Simulation summary

Compound & Space group & Case & Theory & Remark & Top optical phonon [cm-1] \\
\hline
orthorhombic scandium disilicide & Cmcm & - & HSE06 & without LO-TO splitting & 451 \\
hexagonal cobalt carbodiimide & P6$_{3}$/mmc & - & PBEsol & without LO-TO splitting & 1935 \\
NaAlTe2 & P-4m2 & - & PBEsol+D3(BJ) & without LO-TO splitting & 378 \\
trigonal RbCaSbI$_{6}$ & P312 & +0.75% biaxial strain in the (0001) plane & r2SCAN & without LO-TO splitting & 182 \\
orthorhombic ReIr$_{5}$ & Cmmm & -1.5% biaxial strain in the (001) plane & HSE06 & without LO-TO splitting & 228 \\
Ag2CuSbSe4 & I-42m & - & PET-OMat-S (machine-learned potential) & without LO-TO splitting & 191 \\
monoclinic Ba$_{2}$Cu$_{3}$AgO$_{4}$ & C2/m & at 4.5 GPa & r2SCAN & without LO-TO splitting & 646 \\
Ag7Sn & Fm-3m & - & GAM & without LO-TO splitting & 163 \\
rhombohedral ordered In$_{0.5}$Ga$_{0.5}$S$_{0.75}$Se$_{0.25}$ & R3m & - & rVV10 & without LO-TO splitting & 300 \\
orthorhombic La$_{4}$RuIr & Cmmm & - & PET-OMat-S (machine-learned potential) & without LO-TO splitting & 164 \\
monoclinic CsAlSe$_{3}$ & Cc & -0.8% biaxial strain in the (001) plane & HSE06 & without LO-TO splitting & 404 \\
KBrCl2 & P63/mmc & - & PBEsol & without LO-TO splitting & 308 \\
rhombohedral CuAlSn$_{2}$O$_{6}$ & R3 & - & PBEsol & without LO-TO splitting & 639 \\
PtAg3 & Pm-3m & +2% uniaxial strain along [001], other dimensions held & HSE06 & without LO-TO splitting & 165 \\
orthorhombic BaCa$_{2}$F$_{6}$ & Immm & on the lattice of BaPb2F6 & PBEsol & without LO-TO splitting & 294 \\
tetragonal Sc$_{3}$RhIn$_{2}$ & P4/mmm & - & PBEsol & without LO-TO splitting & 259 \\